We ran LDA on an isolated sheet of monoclinic RhSeI in P2_1/m, monoclinic (1 ML) and found that its ionization potential (IP) is 5.28 eV.
We ran LDA on a substitutional iodine impurity at the selenium site (ISe) (site 3 of 4) in trigonal MgZn7S4Se4 in P3m1, trigonal (25% I doping) (remark: doubtful) and found that its net magnetic moment of the simulation cell (spin only) is 0.236 Bohr magnetons and its largest single-site spin moment (m_max) is 0.119 Bohr magnetons.
We ran r2SCAN+rVV10 on tetragonal Co3NiAl4 in P4/mmm, tetragonal and found that its density of states N(E) averaged over approximately E_F ± 0.4 eV is 0.361 states/eV per atom, its spin polarization near the Fermi level is 25.90 % and its largest single-site spin moment (m_max) is 0.628 Bohr magnetons.
When tetragonal Cs2HfCl5I in I4mm, tetragonal is calculated with HSE06, the ΔH_f is -2.05 eV per atom.
We ran SCAN+rVV10 on a neutral vacancy on the cadmium sublattice (VCd) (site 1 of 3) in rhombohedral CdSe in R3m, rhombohedral (in the cadmium-rich limit, using a cell of 42 atoms) (remark: doubtful: it includes the strain energy of another functional's geometry) and found that its defect formation enthalpy ΔH_f is 3.75 eV.
We ran PBEsol on a (10-10)-oriented hexagonal CaCdPb surface in P-62m, hexagonal (d_slab = 20.0 Å) and found that its computed energy band gap is 0.00 eV.
We ran r2SCAN+D3(BJ) on a substitutional sulfur impurity at the selenium site (SSe) (3-fold site) in rhombohedral In3Se4 in R-3m, rhombohedral (on 1 of 16 sublattice sites) and found that its cell length a is 3.981 angstrom, its unit cell dimension c is 38.29 angstrom, its doped-site bond distance d_avg, averaged over the 3 nearest neighbours is 2.544 angstrom and its relative variation of the volume per atom is -0.713 %.
When monoclinic ZrNbTe4 in C2/m, monoclinic is calculated with rVV10, the ΔH_f is -0.58 eV per atom.
We ran PBEsol on a neutral Cu vacancy (next to 6 Au, 4 Cu and 2 Pt) in PtAu5Cu6 in Immm (36-atom cell) and found that its density of states N(E) averaged over approximately E_F ± 0.4 eV is 0.272 states/eV per atom.
We ran HSE06 on a (101)-oriented tetragonal Sc2Cu2Bi surface in P4/mbm, tetragonal (d_slab = 6.7 Å) and found that its density of states N(E) averaged over approximately E_F ± 0.2 eV is 0.454 states/eV per atom.
We ran PBEsol on a (10-10)-oriented film of ScPtSn (with a thickness of about 8 Å) and found that its density of states N(E) averaged over approximately E_F ± 0.2 eV is 0.848 states/eV per atom.
We ran PBEsol on a neutral W-on-Ti antisite (6-fold site) in Ti2W2C3 in R3m (28-atom cell, from the pure elements) and found that its defect formation enthalpy ΔH_f is 1.39 eV.
We ran optB88-vdW on a substitutional indium impurity at the magnesium site (InMg) in orthorhombic MgYCu in Pbcm, orthorhombic (on 1 of 8 sublattice sites) (remark: doubtful: it includes the strain energy of another functional's geometry) and found that its energy of substitution is -0.66 eV.
When Sr3Au4Al2 in C2/m is calculated with PET-OMAD-S (machine-learned potential), the Voigt–Reuss–Hill shear modulus is 19.33 GPa, the isotropic Young's modulus in the Voigt–Reuss–Hill (VRH) scheme is 51.92 GPa, the Poisson's ratio (Hill) is 0.343, the polycrystalline longitudinal elastic wave velocity v_l is 3.088 km/s, the S-wave velocity of the polycrystalline material is 1.510 km/s and the θ_D^el is 174.9 K.
We ran PBEsol on a neutral Y-on-La antisite in LaYAsSb in R3m (28-atom cell) and found that its density of states N(E) averaged over approximately E_F ± 0.4 eV is 0.189 states/eV per atom.
When tetragonal BaZnAl3 in I-4m2, tetragonal is calculated with r2SCAN, the density of states N(E) averaged over approximately E_F ± 0.2 eV is 0.337 states/eV per atom.